Computed values

compound & space group & system & theory & remark & electron effective mass [mₑ] \\
\hline
monoclinic Ca2 Cd1 O3 & C2/c, monoclinic & - & DFT (PBEsol) & - & 0.31 \\
cubic Ba1 Bi2 O4 & Fd-3m, cubic & with the lattice vectors of BaLu2O4 & LAK & - & 0.42 \\
tetragonal Be1 Na1 Sb1 & P4/nmm, tetragonal & - & DFT (r2SCAN) & doubtful: two programs disagree under PBEsol & 0.32 \\
cubic Cl6 Cs2 Hg1 Pb1 & Fm-3m, cubic & uniaxial strain ε = -3.6% along [111] & DFT (r2SCAN) & doubtful & 0.29 \\
Al2TeO6 & P-31m & - & DFT (r2SCAN) & - & 0.35 \\
KMgBiCl6 & P312 & at 3 GPa & hybrid DFT (HSE06) & - & 1.12 \\
In3AlP3As & P3m1 & -2.25% biaxial strain in the (0001) plane & r²SCAN+D4 & - & 0.11 \\
orthorhombic zinc silicon nitride & - & sheared by +3% between the [001] and [100] axes & MS-B86bl & - & 0.33 \\